DFT results

| Compound | Space group | Case | Method | Remark | Result |
|---|---|---|---|---|---|
| La6NSe3S2 | C2/m | - | DFT (PBEsol) | - | average volume per atom 24.7 Å³/atom |
| Pt9AuCu2 | P4/mmm | neutral Au vacancy, 48-atom cell, from the pure elements | r2SCAN+SOC | doubtful: it includes the strain energy of another functional's geometry | formation energy 0.77 eV |
| trigonal TiTaC | P3m1, no. 156 | (11-20) facet, 7.6 Å thick | WC | - | WF 3.44 eV |
| CsLiPbSe2 | C2/m | - | DFT (r2SCAN) | - | harmonic mean of the directional hole effective masses 1.745 m0 |
| Rb2MnHgCl6 | R-3 | - | MACE-MPA-0 (machine-learned potential) | not the ground state | average volume per atom 28.1 Å³/atom |
| orthorhombic Cu₂GeS₃ | Cmc2₁, no. 36 | (100) facet, 11.0 Å thick | DFT (PBEsol) | - | γ_surf 0.30 J/m2 |
| orthorhombic TaPd₂ | Immm, no. 71 | - | OFR2 | - | density of states within about 0.4 eV of the Fermi energy 0.586 states/eV per atom |
| monoclinic HfTaSn₂S₈ | C2/m, no. 12 | bismuth-for-tin substitution, sublattice concentration 1/4 | r2SCAN+SOC | - | density of states within about 0.4 eV of the Fermi energy 0.299 states/eV per atom |
| rhombohedral TlGaF₆ | R-3, no. 148 | neutral missing thallium atom, 32-site supercell | r2SCAN+rVV10 | - | calculated largest spacing between adjacent energy levels near the Fermi level 3.383 eV; calculated E_LUMO − E_HOMO 0.025 eV |
| Nb8V2Mo | C2/m | (100) surface, 22.6 Å film | DFT (r2SCAN) | - | γ_surf 2.68 J/m2 |
| SnAt₂ | - | indium-for-tin substitution in a sheet, sublattice concentration 1/12 | HISS | - | calculated E_LUMO − E_HOMO 0.794 eV; net magnetic moment of the simulation cell (spin only) 1 Bohr magnetons; largest single-site spin moment (m_max) 0.354 Bohr magnetons |
| cubic UPt₅ | F-43m, no. 216 | - | HISS | - | density of states within about 0.4 eV of the Fermi energy 0.865 states/eV per atom; spin polarization P close to the Fermi level 51.75 %; largest single-site spin moment (m_max) 2.223 Bohr magnetons |